DFT results

Calculations on the reaction Ti(N(CH3)2)2Cl* → Ti(N(CH3)2)2* + Cl* on Si/Ti-terminated Ti5Si3(0001) with rev-vdW-DF2 (remark: the program warned about an electronic state) yield a Ti-Cl distance in the transition state (breaking bond) of 3.47 Å, a magnitude of the transition state's imaginary frequency (rigid slab) of 89 cm-1, a net Bader charge on the adsorbate in the transition state of -0.58 e and a zero-point correction to the forward barrier of -0.06 eV.
Calculations on an isolated Al adatom at the A step of stepped Au(111) (square microfacet) with RPBE (remark: the same calculation in r2SCAN+rVV10 missed its lab check on barriers; a lower site may have been missed; the adatom is metastable, as it's lower once it enters or rearranges the surface) yield a hopping barrier on the upper terrace of 0.055 eV, a hopping barrier along the step's foot of 0.687 eV, a barrier for descending the step by a hop, from its upper edge of 0.115 eV and a Ehrlich-Schwoebel barrier by a hop (descent saddle less terrace saddle) of 0.060 eV.